The recoil ejection of SiCl3 from the surface of hydrogen-terminated silicon (111) surface (one H per topmost atom) after uptake of 2.6 HCl per square nanometer (4.052 eV of recoil energy imparted along the outward normal to the entire SiCl3 moiety, attached via 1 Si–Si bond with its Si lying 0.82 Å beneath the topmost atom, 1.15 nm² simulation cell, 0 K, single run) was studied in r²SCAN molecular dynamics, where its kinetic energy of the SiCl3 along the normal (at 22.79 fs) equals 3.36 eV, its kinetic energy of the SiCl3 along the normal (at 46.99 fs) equals 2.37 eV, its kinetic energy of the SiCl3 along the normal (at 77.79 fs) equals 1.33 eV and its kinetic energy of the SiCl3 along the normal (at 123.99 fs) equals 0.44 eV.